SrAg2S2 (P-3m1); PET-OMAD-S (machine-learned potential); G_VRH: 24.60 GPa; Hill Young's modulus EH: 65.33 GPa; C11: 103.7 GPa; C12: 48.60 GPa; C13: 43.26 GPa; C33: 92.99 GPa
Sc4S3O5 (Cm, No. 8); HSE06 (remark: doubtful); hole effective mass (harmonic mean over directions): 0.889 mₑ
lutetium tantalum sulfide LuTaS4 (C2/c, No. 15), +1.5% [001] uniaxial strain; HSE06 (remark: without LO-TO splitting); ω_max(Γ): 441 cm⁻¹
HgMg3Te2Se2 (Cmm2, No. 35); MS0; theoretical electronic band gap: 1.43 eV
lithium rhodium oxide Li3RhO4 (Cmmm, No. 65), under biaxial strain of -2% in the (010) plane; PBEsol; V/N: 8.5 A^3/atom
Zn2SnSiAs4 (I-42m), +1.6% biaxial strain in the (001) plane; HISS; theoretical electronic band gap: 1.01 eV
TiPdPtAu (I-4m2); SevenNet-0 (machine-learned potential); C44: 71.13 GPa; Poisson's ratio (Hill): 0.392; polycrystalline longitudinal sound velocity: 4.196 km/s; transverse elastic wave velocity in the polycrystal: 1.770 km/s; Debye temperature from elastic constants: 237.0 K
stannite Cu2HgGeTe4 (I-42m); PET-OMAD-S (machine-learned potential) (remark: without LO-TO splitting); ω_max(Γ): 216 cm⁻¹
ZrIrCoAl intermetallic (F-43m, No. 216); PBEsol; near-Fermi-level density of states (DOS, window half-width ≈ 0.2 eV): 0.373 states/eV per atom; average vF: 3.738 10⁵ m/s; spin polarization around the Fermi energy: 61.96 %; G_VRH: 77.48 GPa; Hill Young's modulus EH: 205.7 GPa; C11: 273.1 GPa
Cd4ZnSeTe4 (I-4m2, No. 119); PET-OMAD-S (machine-learned potential); E_f: -0.41 eV/atom
CuBC4N4 (P-43m); evGW@r²SCAN; theoretical lowest direct bandgap: 6.465 eV
bismuth niobium oxide BiNbO4 (Cmc2_1, No. 36), +2.25% [010] uniaxial strain; PBEsol; E_strained − E_unstrained: 2.028 meV per atom; uniaxial tensile stress (negative in compression): 2.019 GPa